Simulation summary

Calculations on CmPt$_2$ [Fd-3m, cubic] with r2SCAN yield an ε$_2$^inter(0.5 eV) of 47, an ε$_2$^inter(0.75 eV) of 59, an ε$_2$^inter(1 eV) of 39, an ε$_2$^inter(1.25 eV) of 31, an ε$_2$^inter(1.5 eV) of 23 and an ε$_2$^inter(2 eV) of 28.
With r2SCAN, we obtain for Ga$_{14}$AlSn [P4/mmm, tetragonal] an ε$_2$^inter(3 eV) of 4.6 and an ε$_2$^inter(5 eV) of 0.90.
With r2SCAN, we obtain for Ti8Ga4CN3 [P-3m1] an ε$_2$^inter(0.5 eV) of 45, an ε$_2$^inter(0.75 eV) of 33, an ε$_2$^inter(1 eV) of 30, an ε$_2$^inter(1.25 eV) of 25, an ε$_2$^inter(1.5 eV) of 22 and an ε$_2$^inter(2 eV) of 22.
With r2SCAN, we obtain for HfAuB [Cmcm, orthorhombic] an ε$_2$^inter(3 eV) of 14 and an ε$_2$^inter(5 eV) of 8.5.
Calculations on Ti$_2$MoAl [Fm-3m, cubic] with r2SCAN yield an ε$_2$^inter(0.5 eV) of 17, an ε$_2$^inter(0.75 eV) of 28, an ε$_2$^inter(1 eV) of 52, an ε$_2$^inter(1.25 eV) of 51, an ε$_2$^inter(1.5 eV) of 43 and an ε$_2$^inter(2 eV) of 23.
With r2SCAN, we obtain for ScZrPt4Si2 [Amm2] an ε$_2$^inter(0.5 eV) of 20, an ε$_2$^inter(0.75 eV) of 16, an ε$_2$^inter(1 eV) of 12, an ε$_2$^inter(1.25 eV) of 15, an ε$_2$^inter(1.5 eV) of 17 and an ε$_2$^inter(2 eV) of 22.
Calculations on Ca$_2$Pd$_3$Ga$_2$ [C2/m, monoclinic] with r2SCAN yield an ε$_2$^inter(3 eV) of 8.5 and an ε$_2$^inter(5 eV) of 4.4.
With r2SCAN, we obtain for PdAg3Zn4 [Pmna] an ε$_2$^inter(3 eV) of 10 and an ε$_2$^inter(5 eV) of 3.9.
Calculations on Ca3ZnGe3 [C2/m] with r2SCAN yield an ε$_2$^inter(3 eV) of 19 and an ε$_2$^inter(5 eV) of 6.2.
Calculations on Pd$_{12}$SnSb$_3$ [P4/mmm, tetragonal] with r2SCAN yield an ε$_2$^inter(0.5 eV) of 47, an ε$_2$^inter(0.75 eV) of 17, an ε$_2$^inter(1 eV) of 20, an ε$_2$^inter(1.25 eV) of 29, an ε$_2$^inter(1.5 eV) of 40 and an ε$_2$^inter(2 eV) of 34.
With r2SCAN, we obtain for CuCo$_5$S$_8$ [F-43m, cubic] an ε$_2$^inter(3 eV) of 10 and an ε$_2$^inter(5 eV) of 4.3.
Calculations on Pd6ZnAl [Cmmm] with r2SCAN yield an ε$_2$^inter(0.5 eV) of 71, an ε$_2$^inter(0.75 eV) of 69, an ε$_2$^inter(1 eV) of 55, an ε$_2$^inter(1.25 eV) of 30, an ε$_2$^inter(1.5 eV) of 21 and an ε$_2$^inter(2 eV) of 20.
With r2SCAN, we obtain for LaCuGa$_3$ [I-4m2, tetragonal] an ε$_2$^inter(0.5 eV) of 18, an ε$_2$^inter(0.75 eV) of 29, an ε$_2$^inter(1 eV) of 31, an ε$_2$^inter(1.25 eV) of 29, an ε$_2$^inter(1.5 eV) of 24 and an ε$_2$^inter(2 eV) of 22.
Calculations on L10 PdAu [P4/mmm, tetragonal] with r2SCAN yield an ε$_2$^inter(0.5 eV) of 30, an ε$_2$^inter(0.75 eV) of 29, an ε$_2$^inter(1 eV) of 26, an ε$_2$^inter(1.25 eV) of 22, an ε$_2$^inter(1.5 eV) of 20 and an ε$_2$^inter(2 eV) of 15.
Calculations on In3SbTe2 [Immm] with r2SCAN+rVV10 yield an ε$_2$^inter(3 eV) of 16 and an ε$_2$^inter(5 eV) of 5.9.
Calculations on SrPd6As4 [P-6m2] with r2SCAN yield an ε$_2$^inter(0.5 eV) of 98, an ε$_2$^inter(0.75 eV) of 51, an ε$_2$^inter(1 eV) of 37, an ε$_2$^inter(1.25 eV) of 27, an ε$_2$^inter(1.5 eV) of 20 and an ε$_2$^inter(2 eV) of 12.
With r2SCAN, we obtain for NbNi$_{15}$Ge$_4$ [P4/mmm, tetragonal] an ε$_2$^inter(0.5 eV) of 28, an ε$_2$^inter(0.75 eV) of 53, an ε$_2$^inter(1 eV) of 61, an ε$_2$^inter(1.25 eV) of 67, an ε$_2$^inter(1.5 eV) of 54 and an ε$_2$^inter(2 eV) of 27.
With r2SCAN+rVV10, we obtain for Cu$_3$ZrTe$_4$ [P-43m, cubic] an ε$_2$^inter(3 eV) of 11 and an ε$_2$^inter(5 eV) of 7.6.
With r2SCAN, we obtain for Mg$_6$Rh$_2$Ag [P-3m1, trigonal] an ε$_2$^inter(3 eV) of 13 and an ε$_2$^inter(5 eV) of 4.5.
Calculations on Sr$_2$PdPtN$_2$ [Pmmm, orthorhombic] with r2SCAN yield an ε$_2$^inter(3 eV) of 4.9 and an ε$_2$^inter(5 eV) of 4.1.
With r2SCAN, we obtain for Pu$_3$PbH [Pm-3m, cubic] an ε$_2$^inter(0.5 eV) of 21, an ε$_2$^inter(0.75 eV) of 20, an ε$_2$^inter(1 eV) of 27, an ε$_2$^inter(1.25 eV) of 29, an ε$_2$^inter(1.5 eV) of 22 and an ε$_2$^inter(2 eV) of 23.
With r2SCAN, we obtain for Sr3Mg9Zn2 [Immm] an ε$_2$^inter(3 eV) of 5.3 and an ε$_2$^inter(5 eV) of 1.9.
With r2SCAN, we obtain for ThNiSi [I41md] an ε$_2$^inter(3 eV) of 14 and an ε$_2$^inter(5 eV) of 8.2.
Calculations on Ca$_3$Y$_3$Ge$_4$ [Amm2, orthorhombic] with r2SCAN yield an ε$_2$^inter(3 eV) of 13 and an ε$_2$^inter(5 eV) of 7.8.
Calculations on CaCu$_2$Ga$_5$ [Immm, orthorhombic] with r2SCAN yield an ε$_2$^inter(0.5 eV) of 41, an ε$_2$^inter(0.75 eV) of 44, an ε$_2$^inter(1 eV) of 39, an ε$_2$^inter(1.25 eV) of 37, an ε$_2$^inter(1.5 eV) of 45 and an ε$_2$^inter(2 eV) of 39.
With r2SCAN, we obtain for ThCr2Si2-type NdIr$_2$Si$_2$ an ε$_2$^inter(3 eV) of 10 and an ε$_2$^inter(5 eV) of 9.5.
With r2SCAN, we obtain for BaMgPdSn$_2$ [P4/nmm, tetragonal] an ε$_2$^inter(3 eV) of 10 and an ε$_2$^inter(5 eV) of 5.3.
With r2SCAN, we obtain for Hf$_2$ZrNi$_2$ [P4/mbm, tetragonal] an ε$_2$^inter(3 eV) of 11 and an ε$_2$^inter(5 eV) of 9.7.
With r2SCAN, we obtain for PdCu$_6$Ga [P-6m2, hexagonal] an ε$_2$^inter(3 eV) of 8.3 and an ε$_2$^inter(5 eV) of 5.7.
Calculations on NiCu$_6$Au$_5$ [Cmmm, orthorhombic] with r2SCAN yield an ε$_2$^inter(3 eV) of 7.8 and an ε$_2$^inter(5 eV) of 5.1.
Calculations on SrCaMgZn [F-43m] with r2SCAN yield an ε$_2$^inter(3 eV) of 5.2 and an ε$_2$^inter(5 eV) of 1.9.
With r2SCAN, we obtain for BaAgGa$_2$Si [Imm2, orthorhombic] an ε$_2$^inter(3 eV) of 16 and an ε$_2$^inter(5 eV) of 6.7.